DFT results

| formula | case | theory | remark | activation energy E_a for diffusion of the defect with charge +1 between 100 and 400 °C [eV] | log10 of the diffusion prefactor in cm²/s (charge +1, 100 to 400 °C) |
|---|---|---|---|---|---|
| interstitial H in amorphous In-Si-O with an In/Si atomic ratio of 5/1 | 155-atom supercell, sample 1 | HSE06 + transition-state theory with r2SCAN prefactors | a learned potential made the glass; the activation energy is too high, to judge by measurements on In-Ga-Zn oxides | 1.08 | -2.1 |
| interstitial H in amorphous SnO2 | 156-atom sample no. 2 | r2SCAN + transition-state theory | a learned potential made the glass; the activation energy is too high, to judge by measurements on In-Ga-Zn oxides | 1.48 | -1.0 |
| a-In-Ga-Zn-O (In:Ga:Zn = 5:1:3) containing an H_i defect | 168-atom supercell, sample 2 | HISS + transition-state theory with r2SCAN prefactors | a learned potential made the glass; the activation energy is too high, to judge by measurements | 1.54 | -0.9 |
| interstitial H in amorphous In-Ge oxide (In:Ge = 5:1) | 155-atom sample no. 2 | HISS + transition-state theory with r2SCAN prefactors | a learned potential made the glass; the activation energy is too high, to judge by measurements on In-Ga-Zn oxides; corrected for the glass's own relaxation | 1.39 | -2.1 |
| a-In-Al-Zn-O (In:Al:Zn = 3:1:2) containing an H_i defect | 154-atom supercell, sample 1 | DD-PBE0 + transition-state theory with r2SCAN prefactors | a learned potential made the glass; the activation energy is too high, to judge by measurements on In-Ga-Zn oxides | 1.28 | -1.3 |
| interstitial H in amorphous In2O3 (in cells of 150 atoms) | 150-atom supercell, sample 1 | DD-PBE0 + transition-state theory with r2SCAN prefactors | a learned potential made the glass; the activation energy is too high, to judge by measurements on In-Ga-Zn oxides | 1.21 | -1.3 |
| a-In-Ga-Zn-O (In:Ga:Zn = 1:3:6) containing an H_i defect | 154-atom supercell, sample 1 | r2SCAN + transition-state theory | a learned potential made the glass; the activation energy is too high, to judge by measurements | 1.05 | -1.6 |
| a-In-Sn-Zn-O (In:Sn:Zn = 1:1:1) containing an H_i defect | 150-atom supercell, sample 4 | r2SCAN + transition-state theory | a learned potential made the glass; the activation energy is too high, to judge by measurements on In-Ga-Zn oxides | 1.21 | -1.5 |